Formula	Space group	Method	Transition-state energy for H$_2$O dissociation (MLIP energies and geometries) [eV]	E$_{ads}$(H$_2$O, molecular) (MLIP energies and geometries) [eV]	H$_2$O dissociation final-state energy E$_{FS}$ (adjacent fragments, ML potential energies and geometries) [eV]
dinickel phosphide(210) surface	Pnma	PET-MAD	0.83	-0.40	0.30